DFT results

Pd₅Sc₄Zr (P4/mmm), (101) surface plane, 9.5-Å-thick slab by r2SCAN+SOC (remark: doubtful: it includes the strain energy of another functional's geometry) → surface energy per unit area 1.67 J/m^2
Hf₂MoZn₂ (Cmmm), (100) surface plane, 5.4-Å-thick slab by PBEsol → surface energy per unit area 1.91 J/m^2
C₃FeLa₃ (Cmcm), (110) surface plane, 13.4-Å-thick slab by HSE06 (remark: doubtful: it includes the strain energy of another functional's geometry) → surface energy per unit area 1.60 J/m^2
Ca₂Pb₄SSe₃Te₂ (Pmmm) by PET-OMat-S (machine-learned potential) → ΔE_f -0.94 eV atom⁻¹
AgAlTe₂, film with its surfaces parallel to the (010) planes, parent-cubic {110} orientation, with a thickness of about 9 Å by TM → computed minimum direct energy gap 0.726 eV
CSi₅Sn₂ (Cm), (010) surface plane, 3.9-Å-thick slab by r²SCAN → mean nearest-neighbour (NN) spacing 2.111 Å, slab thickness between the outermost nuclei 4.192 Å, shortest nearest-neighbor distance 1.791 Å
In₂Se₃Zr (P2₁/m), atomically thin sheet, 1 layer thick by HSE06 → ionization energy 4.41 eV
Al₃As₄GaIn₂N₂ (Cm) by vdW-DF → computed VBM–CBM gap 0.00 eV